Calculated properties

Within r2SCAN+rVV10, tetragonal Li₂YSi₂ (space group I4/mmm, tetragonal) is found to have a net magnetic moment of 0.00 μB/atom. spinel Fe₂GeO₄ was studied in Boltzmann equation in the hybrid HSE06, where its share of the lattice thermal conductivity that is tunnelling between modes at 300 K by the Boltzmann equation in HSE06 equals 5.29 % and its mean width of the phonons, as a share of their frequency, at 300 K by the Boltzmann equation in HSE06 equals 1.87 %. orthorhombic Tb₆RhCd₅ (112) (space group Immm, orthorhombic) was studied in r2SCAN meta-GGA, where its surface energy equals 1.13 J/m2. Within G₀W₀@r2SCAN, LiGe2N3 (space group Cmc21) is found to have a calculated excess of the least direct gap over the band gap by G0W0, before the exciton of 0.00 eV. Within r2SCAN meta-GGA, cubic NbRu₃C (space group Pm3̄m, cubic) is found to have a shear modulus of 158 GPa and a Young's modulus of 403 GPa. hexagonal Hf₄AlC₂ (space group P6₃/mmc, hexagonal) was studied in r2SCAN+rVV10, where its density equals 11.12 g/cm³, its energy above competing phases equals 61 meV/atom, its cohesive energy equals 7.36 eV/atom and its states at Fermi level equals 0.33 per eV per atom. Within HSE06 hybrid DFT, MnZrO3 (space group R-3) is found to have a calculated least direct gap of 4.57 eV. Sb4As2Se3 (space group C2/m) was studied in r2SCAN+rVV10, where its net magnetic moment equals 0.00 μB/atom. Within HSE06+D3, orthorhombic ScSbSe₃ (space group Pnma, orthorhombic) is found to have a calculated least direct gap of 1.68 eV, a density of 5.43 g/cm³ and an energy above competing phases of 6 meV/atom. Within phonons at Γ and the response to a field (r2SCAN+rVV10), orthorhombic RuGa₂ (space group Fddd, orthorhombic) (temperature: 600, bands: hse06, carriers: holes, doping: 19) is found to have a static permittivity, as AMSET was given it of 59.9 and a polar phonon's effective energy of 29 meV. A15 W₃Si was studied in r2SCAN meta-GGA, where its formation energy equals -0.05 eV/atom. Within r2SCAN meta-GGA, tetragonal Nd₄GeTe₃ (space group I4/mmm, tetragonal) (remark: 4f moments left out) is found to have a net magnetic moment of 0.00 μB/atom.